Crystal & Symmetry & System & Functional & Remark & A(⁹¹Zr) principal value (smallest in magnitude) [MHz] & ⁹¹Zr hyperfine interaction tensor eigenvalue of second-largest magnitude [MHz] & Largest-magnitude principal value of the ⁹¹Zr hyperfine tensor [MHz] \\
\hline
monoclinic ZrO2 & P21/c & Ag on Zr's site, charge 0, spin 1/2, about C1 symmetry, nucleus: Zr with 7 O at 2.06 to 2.25 Å, 4.76 Å from the atom with the most spin & hybrid DFT (HSE06) & a lower, rearranged state exists; the isotropic part is numerically unsure by about 3 MHz; the isotropic part lacks core polarization & -2.69 & -2.77 & -4.52 \\